First-principles data

formula & functional & remark & result \\
\hline
Rh(111) surface alloy with 25 at.% Ag in the outermost layer & DFT-PBEsol & the added element's arrangement is assumed & first moment of the d-projected DOS of top-layer Ag, relative to the Fermi level -3.85 eV; first moment of the d-projected DOS of top-layer Rh, relative to the Fermi level -1.74 eV \\
Cu(100) surface alloy with 25 at.% Ag in the outermost layer & r2SCAN+rVV10 & the added element's arrangement is assumed & first moment of the d-projected DOS of top-layer Ag, relative to the Fermi level -4.59 eV; first moment of the d-projected DOS of top-layer Cu, relative to the Fermi level -2.55 eV \\